Simulation summary

Formula & Symmetry & System & Functional & Remark & Result \\
\hline
theta-Al$_{2}$O$_{3}$ & C2/m & nearest-neighbor $\mathrm{Ga_{Al}}$–$\mathrm{Mg_{Al}}$ pair, charge +1, spin 1, on the Al site with 4 O at a mean 1.77 Å and the Al site with 6 O at a mean 1.93 Å, about C1 symmetry, nucleus: O with 2 Al at 1.83 to 1.97 Å and 1 Mg at 2.12 Å, with the most spin & PBEsol on HSE06 geometries & - & ¹⁷O isotropic hyperfine coupling constant -9.35 MHz; ¹⁷O dipolar hyperfine coupling T (A∥ = a$_{iso}$ + 2T) -34.7 MHz; ¹⁷O C$_{Q}$ -6.68 MHz; net unpaired spin inside the atomic Voronoi polyhedron 0.471 electrons \\
monoclinic HfO$_{2}$ & - & nearest-neighbor $\mathrm{Nb_{Hf}}$–$\mathrm{O_{i}}$ pair, charge -2, spin 1/2, about C1 symmetry, nucleus: O with 3 Hf at 2.14 to 2.21 Å and 1 Nb at 2.32 Å, 2.32 Å from the atom with the most spin & r2SCAN on HSE06 geometries & in a test radical the isotropic part was over 25% off the all-electron value & ¹⁷O isotropic hyperfine coupling constant -3.85 MHz; ¹⁷O dipolar hyperfine coupling T (A∥ = a$_{iso}$ + 2T) -2.31 MHz \\
baddeleyite (ZrO$_{2}$) & - & nearest-neighbor $\mathrm{Nb_{Zr}}$–$\mathrm{Sr_{Zr}}$ pair, charge -2, spin 1/2, about C1 symmetry, nucleus: O with 1 Zr at 1.99 Å, 1 Nb at 2.01 Å and 1 Sr at 2.44 Å, 2.01 Å from the atom with the most spin & DD-PBE0 on HSE06 geometries & - & ¹⁷O isotropic hyperfine coupling constant 4.33 MHz; ¹⁷O dipolar hyperfine coupling T (A∥ = a$_{iso}$ + 2T) -4.12 MHz; net unpaired spin inside the atomic Voronoi polyhedron 0.038 electrons \\